Computed values

rev-vdW-DF2 predicts that SiH<sub>3</sub>(NiPr<sub>2</sub>) on the 0.25 ML fcc-O (2×2) precovered Ir(111) surface (coverage 0.98 per nm², reacted: split into SiC6H14N (on Ir and O), 2 × H (on Ir) and OH (with O from the surface, unbound), 3 Si-H bonds opened) (remark: not checked against measurements; other products may be lower) has a reactive adsorption energy from the gas (negative if exothermic) of -4.53 eV. DFT-HSE06 predicts that F on O's site in amorphous In-Ga-Zn oxide (In:Ga:Zn = 1:3:6) (mean over sites) (remark: a learned potential made the glass; not checked against measurements; some of its traps are shallow in r2SCAN, and may ionise in a larger cell) has a charge-state transition level (-/+) under the CBM of -0.49 eV. r2SCAN+rVV10 gives Ca and Ti co-doped wurtzite GaN (25% and 25% of cation sites, respectively) (stress-free, Ga<sub>24</sub>Ca<sub>12</sub>Ti<sub>12</sub>N<sub>48</sub> SQS supercell, one configuration) (remark: this method missed its lab check) an ion-clamped dielectric constant perpendicular to c of 6.10 and an ion-clamped dielectric constant parallel to c of 6.15. LAK + Boltzmann transport with a constant mean free path predicts that LaNiIn (space group P-62m, no. 189) (r2SCAN-relaxed structure) (remark: the same calculation in r2SCAN missed its lab check; so anisotropic that a polycrystal's value can lie far from the mean) has a 295 K Hall concentration (unsigned, from the mean Hall coefficient) of 2.21 ×10²² cm⁻³ and a carrier Hall mobility normalised to a mean free path of 1 nm at 295 K of 1.69 cm²/(V s).